DFT results

Mn2BaAs2 (I4/mmm, No. 139); r2SCAN with the gap of HSE06, with independent particles; film extinction coefficient at 365 nm: 1.89; n_film(365 nm): 3.20
GaAgTeS (Cc, No. 9); AMSET without the carriers' screening of phonons (r2SCAN's bands fitted to HSE06's, with spin-orbit coupling); AMSET-calculated electron mobility μe at 300 K: 479 cm²/(V s); (S²σ)_max (n-type, T = 300 K, AMSET): 4.0 μW/(cm K²); S (AMSET, ne = 10¹⁹ cm⁻³, T = 300 K): -100 μV/K; peak n-type ZT at 300 K with an assumed lattice thermal conductivity: 0.11; AMSET-calculated n-type mobility at 300 K along the axis with the second-highest mobility: 468 cm²/(V s); intrinsic electron–polar-phonon scattering rate at 300 K: 21.3 per ps
SnTiTe4 (Cmc21, No. 36); HSE06+D3; atomic volume: 27 Å^3/atom
Ca2MnSbO6 (P21/m); r2SCAN+U; atomic volume: 12 Å^3/atom
ferroelectric LiTaO3 (R3c), temperature: 300; HSE06; lattice part of the thermal conductivity parallel to c at 300 K (Boltzmann transport theory, HSE06 hybrid DFT): 7.28 W m-1 K-1 [expt.: thermal conductivity = 4.2 W/(m K) (single crystal)]
ThFe4Co (P-6m2); r2SCAN+DMFT at 600 K with a fixed double counting; relative change in resistivity for a tenfold reduction in the assumed scattering rate: 12 %; paramagnetic DMFT electronic thermal conductivity at 600 K: 16.8 W m-1 K-1
CaMgBi (P4/nmm); r2SCAN+rVV10; theoretical band gap: 0.0 eV
MoSeS (P-3m1, No. 164); r2SCAN+rVV10; bulk modulus K: 51 GPa
AlSiP (R3m, No. 160); HSE06; ΔEf: -0.4 eV/atom
AlCdON (Pmc21, No. 26); derived from AMSET without the carriers' screening of phonons (r2SCAN's bands fitted to HSE06's, with spin-orbit coupling), and from the phonons' Boltzmann equation (r2SCAN); maximum p-type thermoelectric figure of merit at 300 K (calculated κL): 0.0063
Pd6Sr2As5 (I4/mmm, No. 139); r²SCAN; phonon-limited resistivity at 300 K along the most conductive direction (r2SCAN, with any spin-orbit correction): 49.98 micro-ohm cm
CuHg2AlTe4 (I-4); r2SCAN+rVV10; theoretical band gap: 0.5 eV
GeSiO4 (P3121), temperature: 300, grain: 20; r²SCAN; κL,c(300 K) from DFT (r2SCAN) + phonon BTE: 9.66 W m-1 K-1
Rh2CuTe4 (C2/m, No. 12); r²SCAN; elastic shear modulus: 28 GPa; Young's modulus: 75 GPa
Cd5OS4 (I-4); DD-r2SCANH with spin-orbit coupling; DD-r2SCANH minimum direct gap minus fundamental gap: 0.00 eV
Sn2InI5 (I4/mcm, No. 140), (001) face; r2SCAN+rVV10; IP: 5.8 eV